Simulation summary

Ti2InN [P63/mmc], Hf substituting for In, 25% Hf by rMS-RPBEl → density of states within about 0.4 eV of the Fermi level 0.622 states/eV per atom
A15 Mo₃Al, substitutional bismuth impurity at the aluminum site, on 1 of 8 sublattice sites by GGA-PBEsol → density of states within about 0.4 eV of the Fermi level 0.478 states/eV per atom
Co2 Zn1 Zr1 [#225], neutral zirconium-site vacancy, 32-site supercell by GGA-PBEsol → density of states within about 0.4 eV of the Fermi level 0.814 states/eV per atom
Au1 Co2 Sn4 [#166], substitutional copper impurity at the cobalt site, on 1 of 8 sublattice sites by GGA-PBEsol → density of states within about 0.4 eV of the Fermi level 0.529 states/eV per atom
Cu2 Ge1 S2 Te2 Zn1 [#42], substitutional bismuth impurity at the germanium site, on 1 of 4 sublattice sites by r2SCAN+D3(BJ) → density of states within about 0.4 eV of the Fermi level 0.254 states/eV per atom
Ba3 O9 Sc2 Zr1 [#164], substitutional magnesium impurity at the scandium site, x_Mg = 16.7% by r2SCAN+D3(BJ)-ATM → density of states within about 0.4 eV of the Fermi level 0.869 states/eV per atom
Nb5 Se4 [#87] by LDA → density of states within about 0.4 eV of the Fermi level 0.568 states/eV per atom
In1 Zn12 [#139] by BLYP → density of states within about 0.4 eV of the Fermi level 0.298 states/eV per atom